Computed values

According to DFT-r2SCAN, Zr3Fe2Ge4 in C2/m has a Zr 4d partial density of states at the Fermi level per eV per Zr atom of 0.46, a Fe 3d partial density of states at the Fermi level per eV per Fe atom of 0.68, a Ge 4s partial density of states at the Fermi level per eV per Ge atom of 0.014 and a Ge 4p partial density of states at the Fermi level per eV per Ge atom of 0.093.

At the r2SCAN+rVV10 level, BiS in P-3m1 shows a Bi 6s partial density of states at the Fermi level per eV per Bi atom of 0.005, a Bi 6p partial density of states at the Fermi level per eV per Bi atom of 0.13 and a S 3p partial density of states at the Fermi level per eV per S atom of 0.017.

According to DFT-r2SCAN, Sc3Cu2In3 in P-62m has a Sc 3d partial density of states at the Fermi level per eV per Sc atom of 0.77, a Cu 3d partial density of states at the Fermi level per eV per Cu atom of 0.088, an In 5s partial density of states at the Fermi level per eV per In atom of 0.037 and an In 5p partial density of states at the Fermi level per eV per In atom of 0.31.

At the DFT-r2SCAN level, ScMg3Cu4 in P4/mmm shows a Sc 3d partial density of states at the Fermi level per eV per Sc atom of 1.22 and a Cu 3d partial density of states at the Fermi level per eV per Cu atom of 0.080.

According to DFT-r2SCAN, La2CrGa6 in Fm-3m has a La 5d partial density of states at the Fermi level per eV per La atom of 0.57, a La 4f partial density of states at the Fermi level per eV per La atom of 0.075, a Cr 3d partial density of states at the Fermi level per eV per Cr atom of 0.61, a Ga 4s partial density of states at the Fermi level per eV per Ga atom of 0.017 and a Ga 4p partial density of states at the Fermi level per eV per Ga atom of 0.23.

At the DFT-r2SCAN level, Sc2Co5SnSi2 in P4/mbm shows a Sc 3d partial density of states at the Fermi level per eV per Sc atom of 0.36, a Co 3d partial density of states at the Fermi level per eV per Co atom of 0.28, a Sn 5s partial density of states at the Fermi level per eV per Sn atom of 0.025, a Sn 5p partial density of states at the Fermi level per eV per Sn atom of 0.10 and a Si 3p partial density of states at the Fermi level per eV per Si atom of 0.15.

At the DFT-r2SCAN level, ZrCoNi in Imma shows a Zr 4d partial density of states at the Fermi level per eV per Zr atom of 0.81, a Co 3d partial density of states at the Fermi level per eV per Co atom of 0.78 and a Ni 3d partial density of states at the Fermi level per eV per Ni atom of 0.61.

At the r2SCAN+rVV10 level, TlCuTeSe3 in Cmcm shows a Tl 6s partial density of states at the Fermi level per eV per Tl atom of 0.079, a Tl 6p partial density of states at the Fermi level per eV per Tl atom of 0.063, a Cu 3d partial density of states at the Fermi level per eV per Cu atom of 0.42, a Te 5s partial density of states at the Fermi level per eV per Te atom of 0.066, a Te 5p partial density of states at the Fermi level per eV per Te atom of 0.19 and a Se 4p partial density of states at the Fermi level per eV per Se atom of 0.34.

According to DFT-r2SCAN, Li6Ir2Ga in R-3m has an Ir 5d partial density of states at the Fermi level per eV per Ir atom of 0.51, a Ga 4s partial density of states at the Fermi level per eV per Ga atom of 0.044 and a Ga 4p partial density of states at the Fermi level per eV per Ga atom of 0.70.

At the DFT-r2SCAN level, La4FeSn8 in Pmm2 shows a La 5d partial density of states at the Fermi level per eV per La atom of 0.42, a La 4f partial density of states at the Fermi level per eV per La atom of 0.068, a Fe 3d partial density of states at the Fermi level per eV per Fe atom of 0.84, a Sn 5s partial density of states at the Fermi level per eV per Sn atom of 0.025 and a Sn 5p partial density of states at the Fermi level per eV per Sn atom of 0.26.

According to DFT-r2SCAN, YScCu2Ge2 in P-3m1 has an Y 4d partial density of states at the Fermi level per eV per Y atom of 0.50, a Sc 3d partial density of states at the Fermi level per eV per Sc atom of 0.62, a Cu 3d partial density of states at the Fermi level per eV per Cu atom of 0.088, a Ge 4s partial density of states at the Fermi level per eV per Ge atom of 0.007 and a Ge 4p partial density of states at the Fermi level per eV per Ge atom of 0.13.

At the DFT-r2SCAN level, Co2CuSi2 in P4/mbm shows a Co 3d partial density of states at the Fermi level per eV per Co atom of 0.38, a Cu 3d partial density of states at the Fermi level per eV per Cu atom of 0.045 and a Si 3p partial density of states at the Fermi level per eV per Si atom of 0.11.

According to DFT-r2SCAN, Ti2Ni2IrCuAl2 in P-4m2 has a Ti 3d partial density of states at the Fermi level per eV per Ti atom of 0.80, a Ni 3d partial density of states at the Fermi level per eV per Ni atom of 0.78, an Ir 5d partial density of states at the Fermi level per eV per Ir atom of 0.59, a Cu 3d partial density of states at the Fermi level per eV per Cu atom of 0.10 and an Al 3p partial density of states at the Fermi level per eV per Al atom of 0.24.

At the DFT-r2SCAN level, Ta2MnB2 in P4/mbm shows a Ta 5d partial density of states at the Fermi level per eV per Ta atom of 0.41, a Mn 3d partial density of states at the Fermi level per eV per Mn atom of 0.92 and a B 2p partial density of states at the Fermi level per eV per B atom of 0.089.

At the DFT-r2SCAN level, Hf5TaN6 in C2/m shows a Hf 5d partial density of states at the Fermi level per eV per Hf atom of 0.44, a Ta 5d partial density of states at the Fermi level per eV per Ta atom of 0.70 and a N 2p partial density of states at the Fermi level per eV per N atom of 0.11.

At the DFT-r2SCAN level, CaAu2Si2 in P4/nmm shows a Ca 3d partial density of states at the Fermi level per eV per Ca atom of 0.24, an Au 5d partial density of states at the Fermi level per eV per Au atom of 0.12 and a Si 3p partial density of states at the Fermi level per eV per Si atom of 0.40.